| compound | symmetry | system | method | remark | surface energy σ [J m⁻²] | experimental value |
|---|---|---|---|---|---|---|
| PtNiSi2 | Pmn21 | (100) surface, 3.5 Å film | DFT-r2SCAN | doubtful: it includes the strain energy of another functional's geometry | 1.7 | - |
| hcp aluminium | - | (10-10) surface, 7.4 Å slab | revPBE | - | 0.8 | Al (Fm-3m): mean surface energy 0.98 J/m² (crystal-vapor) |
| HfTiO4 | P21/m | (010) surface, 7.3 Å film | LDA+U | doubtful: it includes the strain energy of another functional's geometry | 1.0 | - |
| Nb2SiC | P4/mmm | (110) surface, 4.8 Å film | optB88-vdW | doubtful: it includes the strain energy of another functional's geometry | 0.6 | - |